Computed values

With hybrid DFT (HSE06), we obtain for the N interstitial in monoclinic HfO2 (P2_1/c) (μ_tot(q = 0) = 1 μB, μ_tot(q = -1) = 0 μB) (remark: such values missed their lab check) a Franck–Condon energy EFC in final charge state 0, from the ground-state geometry of initial charge state -1 of 1.56 eV, a Huang-Rhys parameter for charge state 0, from the relaxed geometry of charge state -1 of 53, an energy of the effective phonon mode at charge 0, 1D configuration coordinate for the 0/-1 transition of 25 meV, a Franck–Condon energy EFC in final charge state -1, from the ground-state geometry of initial charge state 0 of 1.76 eV, a Huang-Rhys parameter for charge state -1, from the relaxed geometry of charge state 0 of 44 and an energy of the effective phonon mode at charge -1, 1D configuration coordinate for the 0/-1 transition of 36 meV.